Computed values

strained cells' stresses (r2SCAN+rVV10) gives SnS in #198 (temperature: 300, carriers: holes, doping: 19) a longitudinal modulus M passed to AMSET of 52 GPa.

strained cells' stresses (r2SCAN+rVV10) gives TlTaS$_{3}$ in #62 (temperature: 600, bands: hse06, carriers: electrons, doping: 19) a longitudinal modulus M passed to AMSET of 67 GPa.

strained cells' stresses (r2SCAN) predicts that CsCu$_{3}$O$_{2}$ in #164 (temperature: 900, bands: hse06, carriers: electrons, doping: 19) has a longitudinal modulus M passed to AMSET of 34 GPa.

strained cells' stresses (r2SCAN) predicts that Ba4Zn4Sn19 in I-43m (temperature: 600, bands: hse06, carriers: holes, doping: 19) has a longitudinal modulus M passed to AMSET of 76 GPa.